First-principles data

| compound | symmetry | theory | remark | energy relative to the composition-weighted average of Sr4Bi2O and Sr4Sb2O in their I4/mmm forms [meV per atom] |
|---|---|---|---|---|
| BiSr8Sb3O2 | No. 38 | HSE | doubtful: it includes the strain energy of another functional's geometry | -1.448 |